* hexagonal Li3OI (P63/mmc, #194): HSE06 computed band-gap energy 3.57 eV
* orthorhombic Co2NiAl3 (Cmcm, #63): r2SCAN computed band-gap energy 0.00 eV
* Li2Hf(CN2)3 (R-3c): r2SCAN computed band-gap energy 3.07 eV
* trigonal PbMgGe2Cl14 (P-31c, #163): HSE06 computed band-gap energy 2.93 eV
* cubic KMgCl3 (Pm-3m, #221): DD-RSH-CAM computed band-gap energy 8.14 eV
* cubic Y2PdCu (Fm-3m, #225): PBE computed band-gap energy 0.00 eV
* rhombohedral BaZr(BO3)2 (R-3, #148): r2SCAN computed band-gap energy 4.88 eV
* K2NiF6 (Fm-3m), start: r²SCAN: GW (G0W0 from r²SCAN) computed band-gap energy 5.85 eV